Simulation summary

According to r2SCAN+D3(BJ), scandium indium oxide (Sc$_{3}$InO$_{6}$) [R-3, no. 148] has a reciprocal of the direction-averaged inverse hole effective mass of 2.454 m0.

According to PBEsol, TlCa$_{2}$IO$_{6}$ [R3, no. 146] has a reciprocal of the direction-averaged inverse hole effective mass of 3.967 m0, a polycrystalline shear modulus in the Voigt-Reuss-Hill approximation of 30.06 GPa, an aggregate Young's modulus Y (VRH) of 80.09 GPa, an elastic stiffness c11 of 132.3 GPa and an elastic stiffness c12 of 66.97 GPa.

At the vdW-DF-cx level, hexagonal Na3P [P63/mmc] shows a reciprocal of the direction-averaged inverse hole effective mass of 0.254 m0.

According to PBEsol, NbTaSrCa$_{2}$BaO$_{9}$ [P3m1, no. 156] (remark: doubtful) has a reciprocal of the direction-averaged inverse hole effective mass of 1.893 m0.